Simulation summary

CdIn2SiN4 [I-42m] by r2SCAN+rVV10 → calculated smallest direct gap 1.230 eV
monoclinic ZnCdP$_{4}$ (zinc cadmium phosphide) [Pc], +3% shear strain between [010] and [001] by r²SCAN → calculated smallest direct gap 1.914 eV